First-principles data

A15 Cr3Ge by HSE03 → density of states within about 0.4 eV of the Fermi level 0.585 states/eV per atom
LaH2Cl, neutral H vacancy (VH) (6-fold site) in a sheet, 72-atom supercell by hybrid DFT (HSE06) → calculated widest gap near the Fermi level 1.699 eV, calculated gap between filled and empty levels 1.295 eV, net spin moment of the cell 1 μB, largest spin moment on one atom 0.054 μB
MoRh2(100) surface [Pnma], film 9.4 angstroms in thickness by PET-OMat-S (machine-learned potential) → surface energy 2.5 J/m²
Ti2MoRh9 [P4/mmm], neutral Rh vacancy (VRh) (site 3 of 4), 48-atom supercell by r2SCAN+SOC → density of states within about 0.4 eV of the Fermi level 0.715 states/eV per atom
MnCuGa [P63/mmc], (10-10) surface, 10.6 Å film by SevenNet-0 (machine-learned potential) → surface energy 1.3 J/m²
Ti4C2PSe [P-6m2], neutral Ti vacancy (VTi) (site 1 of 2), 32-atom supercell by DFT (r2SCAN) → mean outward shift of the defect site's first shell of neighbours 0.109 Å, largest shift of a host atom 0.110 Å
HfCrS2Te2 [P2/m], sheet, 1 layer by rev-vdW-DF2 → calculated band gap 0.0 eV
Mg3Y3Ir2Al [P31m], Pd substituting for Ir, 1 in 6 by DFT (PBEsol) → substitution energy -0.3 eV
ordered Cd0.375Hg0.625Se [Pm], Bi atom occupying a Cd lattice site (BiCd) (site 1 of 3), 1 of 6 replaced by DFT (r2SCAN) → lattice constant a 7.599 Å, lattice constant b 4.413 Å, mean distance from the doped site to its 4 nearest neighbours 2.837 Å, change in volume per atom 2.492 %
Ni3Ga2Al(110) surface [P4/mmm], film 6.1 angstroms in thickness by DFT (r2SCAN) → mean distance to the nearest neighbour 2.439 Å, distance between the film's outermost nuclei 4.410 Å, shortest distance between two atoms 2.381 Å
ordered Hf0.5Zr0.25Ti0.25S2 [Pm], 2D sheet, thickness of 2 layers by HSE06+D3 → calculated smallest direct gap 1.506 eV
FeSi-type PdGa(001) surface, film 9.8 angstroms in thickness by DFT (PBEsol) → density of states within about 0.2 eV of the Fermi level 0.305 states/eV per atom
CdSnZn2Te4(100) surface [C2/m], film 6.8 angstroms in thickness by DFT (r2SCAN) → surface energy 0.3 J/m²
MgLa2Y [P4mm] by DFT (PBEsol) → density of states within about 0.4 eV of the Fermi level 1.245 states/eV per atom
Zr2WSi2(100) surface [P4/mbm], film 13.3 angstroms in thickness by r2SCAN+SOC → calculated band gap 0.0 eV
US2O9 [P-1], N atom occupying an O lattice site (NO) (site 2 of 9), 2.78% N substitution by DFT (PBEsol) → lattice constant a 6.603 Å, lattice constant b 6.875 Å, lattice constant c 8.106 Å, mean distance from the doped site to its nearest neighbour 1.786 Å, change in volume per atom -0.112 %